{"formula": "Cd₆TeS₅", "sg": "P1, #1", "xc": "LDA", "remark": "doubtful: it includes the strain energy of another functional's geometry", "energy of mixing from CdTe and CdS in the P3121 structure [meV/atom]": 21.19}